DFT results

When S diffusion along the Σ5 (210)[001] symmetric tilt grain boundary in fcc Cu is calculated with DFT-PBEsol (remark: the same calculation in r2SCAN missed its lab check), the activation energy including any defect formation (along [001]) is 0.81 eV, the activation energy including any defect formation (along [1-20]) is 1.26 eV, the activation energy in the easiest direction minus the bulk's is -0.80 eV and the activation energy in the easiest direction minus the bulk's, plus the segregation energy is -1.87 eV.
We ran RPBE on diffusive transport of Ti in a bulk bcc W matrix (remark: the same calculation in r2SCAN missed its lab check) and found that its activation energy including any defect formation is 4.98 eV.
When O diffusion along the Σ3 (112)[1-10] symmetric tilt grain boundary in fcc Rh is calculated with RPBE (remark: the same calculation in r2SCAN missed its lab check), the activation energy including any defect formation (along [1-10]) is 0.46 eV, the activation energy including any defect formation (along [11-1]) is 1.26 eV, the activation energy in the easiest direction minus the bulk's is -0.87 eV and the activation energy in the easiest direction minus the bulk's, plus the segregation energy is -1.77 eV.
When O migration along the Ti-terminated Rh(111)/TiN(111) coincidence interface (16:13 supercell match, relative rotation 13.9°, with the strain (-0.4% and -0.4%) applied to TiN) is calculated with DFT-r2SCAN (remark: this method missed its lab check; an idealized interface), the activation energy including any defect formation (along [-101]) is 1.40 eV, the activation energy including any defect formation (along [1-21]) is 1.40 eV, the activation energy in the easiest direction minus the bulk's is -0.13 eV and the activation energy in the easiest direction minus the bulk's, plus the segregation energy is -2.91 eV.
When self-diffusion of gold along the Σ5 (310)[001] symmetric tilt boundary in fcc gold is calculated with DFT-PBEsol (remark: the same calculation in r2SCAN missed its lab check), the activation energy including any defect formation (along [001]) is 0.49 eV.
When oxygen migration along a Σ5 [001](210) symmetric tilt grain boundary of bcc-Mo is calculated with DFT-PBEsol (remark: the same calculation in r2SCAN missed its lab check), the activation energy including any defect formation (along [001]) is 0.78 eV and the activation energy including any defect formation (along [1-20]) is 1.69 eV.
We ran DFT-PBEsol on Al self-diffusion along the Σ11 (332)[1-10] symmetric tilt grain boundary in fcc Al (remark: the same calculation in r2SCAN missed its lab check) and found that its activation energy including any defect formation (along [1-10]) is 0.81 eV and its activation energy including any defect formation (along [11-3]) is 1.11 eV.
When nickel volume diffusion in crystalline fcc silver is calculated with RPBE (remark: the same calculation in r2SCAN missed its lab check), the activation energy including any defect formation is 1.46 eV.